Simulation summary

1. HfO2 (amorphous, 6.7 surface F per nm²), reaction [C6H7N]* + HfCl4 → [C6H7N]·HfCl4 at a full inhibitor layer of aniline (bound by aniline → aniline*; 3.3 per nm²), 1.19 nm² cell: ωB97M-V//r2SCAN+rVV10 (remark: not checked against measurements; one patch of a glass that a learned potential made; the slab has a lower form) E(adsorbed products) − E(separated reactants) -0.44 eV, reaction energy between isolated reactants and isolated products 0.91 eV